DFT results

crystal	symmetry	system	theory	result
AlTaW6	P4/mmm, No. 123	-	r²SCAN	unit-cell parameter a 4.485 Å; c 6.363 Å
LaPd	Pnma	Zr substituting for La, 12.5% Zr	r²SCAN	unit-cell parameter a 7.309 Å; b lattice parameter 4.741 Å; c 5.696 Å; average distance from the impurity site to the 7 nearest atoms 2.895 Å; relative variation of the volume per atom -3.450 %